With optB86b-vdW on r2SCAN geometries, we obtain for beryllium diffusion via vacancies in MoP in P-6m2 (occupying the Mo lattice site, associated with a missing Mo atom) (remark: not checked against measurements; a structure wasn't relaxed in its final electronic state; an upper bound; activation energies built on it missed their lab check) a migration barrier (within the (001) plane) of 3.87 eV, a upper bound on the migration barrier (in all three dimensions) of 4.16 eV and a top of the highest hop in which the guest moves (above the lowest guest-vacancy pair) of 2.96 eV.